DFT results

compound  space group  system  theory  result
AlPtCaSr  R3m, no. 160  -  PBEsol+SOC  DOS within ~0.2 eV of E$_F$ 0.790 states/eV per atom; average band velocity magnitude at E$_F$ 4.089 10⁵ m/s
Ag$_2$BaSb$_2$ (110)  P4/nmm, no. 129  4.8-Å-thick slab  hybrid DFT (HSE06)  DOS within ~0.2 eV of E$_F$ 0.350 states/eV per atom